Computed values

Q: What does r²SCAN give for Y6GeAs5 (#12)?
A: The average Bader volume per Y atom is 15.8 Å^3, the average Bader volume per Ge atom is 34.4 Å^3 and the average Bader volume per As atom is 33.7 Å^3.

Task: estimate the r2SCAN+rVV10 result for CsRbTlSb (#44).
Answer: average Bader volume per Cs atom 40.0 Å^3, average Bader volume per Rb atom 32.0 Å^3, average Bader volume per Tl atom 43.0 Å^3 and average Bader volume per Sb atom 53.2 Å^3

Q: What does r²SCAN give for Ho11In6Ge4 (I4/mmm)?
A: The average Bader volume per Ho atom is 18.6 Å^3, the average Bader volume per In atom is 31.9 Å^3 and the average Bader volume per Ge atom is 32.3 Å^3.

Q: What does r²SCAN give for CaSi(PO4)2 (#12)?
A: The average Bader volume per Ca atom is 12.4 Å^3, the average Bader volume per Si atom is 2.5 Å^3, the average Bader volume per P atom is 2.7 Å^3 and the average Bader volume per O atom is 13.9 Å^3.

Q: What does r²SCAN give for Sc3Ni2Ag (P4/mmm)?
A: The average Bader volume per Sc atom is 11.3 Å^3, the average Bader volume per Ni atom is 21.3 Å^3 and the average Bader volume per Ag atom is 25.5 Å^3.

Task: estimate the r²SCAN result for Mn2Ni9Zn (P4/mmm).
Answer: average Bader volume per Mn atom 10.0 Å^3, average Bader volume per Ni atom 11.4 Å^3 and average Bader volume per Zn atom 10.4 Å^3

Q: What does r²SCAN give for Ti3Si (P42/n)?
A: The average Bader volume per Ti atom is 13.8 Å^3 and the average Bader volume per Si atom is 24.0 Å^3.

Task: estimate the r²SCAN result for BaBiO(BO3) (#12).
Answer: average Bader volume per Ba atom 24.2 Å^3, average Bader volume per Bi atom 20.2 Å^3, average Bader volume per B atom 1.6 Å^3 and average Bader volume per O atom 15.9 Å^3

Q: What does r2SCAN+rVV10 give for C7H11NO4S (#2)?
A: The average Bader volume per C atom is 10.4 Å^3, the average Bader volume per H atom is 4.4 Å^3, the average Bader volume per O atom is 17.3 Å^3, the average Bader volume per N atom is 12.8 Å^3 and the average Bader volume per S atom is 5.0 Å^3.

Task: estimate the r²SCAN result for Sc3Co2ZnIn3 (P-6).
Answer: average Bader volume per Sc atom 11.9 Å^3, average Bader volume per Co atom 18.8 Å^3, average Bader volume per Zn atom 22.0 Å^3 and average Bader volume per In atom 23.0 Å^3

Q: What does r2SCAN+U give for Ba4YbMn3O12 (#166)?
A: The average Bader volume per Ba atom is 22.2 Å^3, the average Bader volume per Yb atom is 11.1 Å^3, the average Bader volume per Mn atom is 6.5 Å^3 and the average Bader volume per O atom is 12.8 Å^3.

Q: What does r²SCAN give for Pt3Zn4 (#166)?
A: The average Bader volume per Pt atom is 19.8 Å^3 and the average Bader volume per Zn atom is 12.0 Å^3.

Task: estimate the r²SCAN result for Fe3PdP4 (#6).
Answer: average Bader volume per Fe atom 9.4 Å^3, average Bader volume per Pd atom 14.1 Å^3 and average Bader volume per P atom 13.6 Å^3

Task: estimate the r2SCAN+rVV10 result for AgBiSn2Te4 (#10).
Answer: average Bader volume per Ag atom 21.5 Å^3, average Bader volume per Bi atom 27.2 Å^3, average Bader volume per Sn atom 25.3 Å^3 and average Bader volume per Te atom 35.7 Å^3

Task: estimate the r2SCAN+rVV10 result for Tl2Ac2Ti3O10 (#139).
Answer: average Bader volume per Tl atom 26.4 Å^3, average Bader volume per Ac atom 19.3 Å^3, average Bader volume per Ti atom 6.9 Å^3 and average Bader volume per O atom 12.5 Å^3

Task: estimate the r²SCAN result for NiPt6Zn (#123).
Answer: average Bader volume per Ni atom 9.8 Å^3, average Bader volume per Pt atom 16.1 Å^3 and average Bader volume per Zn atom 9.7 Å^3

Q: What does r²SCAN give for TiAl12 (#204)?
A: The average Bader volume per Ti atom is 11.7 Å^3 and the average Bader volume per Al atom is 17.3 Å^3.

Task: estimate the r²SCAN result for SrAl2SiO6 (#15).
Answer: average Bader volume per Sr atom 16.7 Å^3, average Bader volume per Al atom 3.8 Å^3, average Bader volume per Si atom 2.7 Å^3 and average Bader volume per O atom 17.3 Å^3

Q: What does r2SCAN+U give for chromium niobate (#12)?
A: The average Bader volume per Cr atom is 7.8 Å^3, the average Bader volume per Nb atom is 9.6 Å^3 and the average Bader volume per O atom is 14.1 Å^3.

Task: estimate the r²SCAN result for Sc3Ru2Ga (#123).
Answer: average Bader volume per Sc atom 10.6 Å^3, average Bader volume per Ru atom 23.8 Å^3 and average Bader volume per Ga atom 23.6 Å^3

Task: estimate the r²SCAN result for La2Ir3PdAs4 (#115).
Answer: average Bader volume per La atom 20.6 Å^3, average Bader volume per Ir atom 20.9 Å^3, average Bader volume per Pd atom 18.0 Å^3 and average Bader volume per As atom 17.1 Å^3

Task: estimate the r²SCAN result for KPbPO4 (Pnma).
Answer: average Bader volume per K atom 18.5 Å^3, average Bader volume per Pb atom 21.4 Å^3, average Bader volume per P atom 2.8 Å^3 and average Bader volume per O atom 15.7 Å^3

Task: estimate the r²SCAN result for Ta2NbB2 (#127).
Answer: average Bader volume per Ta atom 13.5 Å^3, average Bader volume per Nb atom 14.0 Å^3 and average Bader volume per B atom 11.0 Å^3

Q: What does r2SCAN+rVV10 give for AgGe2Te4 (P-42m)?
A: The average Bader volume per Ag atom is 24.4 Å^3, the average Bader volume per Ge atom is 22.4 Å^3 and the average Bader volume per Te atom is 37.9 Å^3.